{"compound": "Sn(100) deposited on Ti-terminated Ti2SnC(0001) (211 MAX structure)", "method": "r2SCAN+rVV10", "work of separation [J/m^2]": 3.31, "Wad (capped at 2γ_metal) [J/m^2]": 1.19, "wetting angle [°]": 0, "vertical distance across the interface [Å]": 2.30}
{"compound": "LaH2(111) grown on Ba3SnO(111)", "method": "r2SCAN+rVV10", "work of separation [J/m^2]": 1.15, "closest atomic contact across the interface [Å]": 2.26, "contact potential difference V_CPD [eV]": 0.16}